First-principles data

At the revM06 level, LiAlS2 [I-42d] shows a calculated band gap of 5.9 eV.
According to DD-RSH-CAM, C7H6N4S [P-1] (at 1.5 GPa) has a calculated band gap of 4.0 eV.
According to rVV10, C10H6Se2 [P-1] (at 0.5 GPa) has a calculated band gap of 2.0 eV.
According to HSE, MoPd [Pmma] has a calculated band gap of 0.0 eV.
According to HSE, Pb7SnS6Se2 [P2/m] (+1.5% biaxial strain in the (100) plane) has a calculated band gap of 0.5 eV.
At the Hartree-Fock level, HgZn6Se7 [R3m] shows a calculated band gap of 7.6 eV.
At the HSE level, MoCo2Ni [P4/mmm] shows a calculated band gap of 0.0 eV.
According to r²SCAN, NbPt [Pmma] (+3.6% shear strain between [010] and [001]) has a calculated band gap of 0.0 eV. Experimentally, unstrained NbPt (phase not stated) has a band gap of 0 eV (a metal, no gap).
At the HSE level, FeCo3Ni [P21/m] (on the lattice of FeCo3Pt) shows a calculated band gap of 0.0 eV.
At the evGW0@PBEsol level, Mg2LiAlTe4 [I-42m] shows a calculated band gap of 3.7 eV.
At the r²SCANh level, stannite Cu2CdSnS4 [I-42m] (-0.5% uniaxial strain along [100]) shows a calculated band gap of 1.0 eV. As measured, unstrained Cu2CdSnS4 (tetragonal, I-42m) has a band gap of 1.4 eV.
According to TASK, CH3Br [P2_1/c] has a calculated band gap of 5.6 eV.
According to AM05, Rh5Al3 [Cmmm] (+1% biaxial strain in the (001) plane) has a calculated band gap of 0.0 eV.
At the TPSSh level, Mg2Hg2STe3 [P3m1] shows a calculated band gap of 0.3 eV.
At the DFT-LDA level, BaScAgSe3 [P2_1/m] (-0.8% biaxial strain in the (001) plane) shows a calculated band gap of 0.6 eV.
At the HSE03 level, In12C2P3N [P1] (+1.2% biaxial strain in the (001) plane) shows a calculated band gap of 0.0 eV.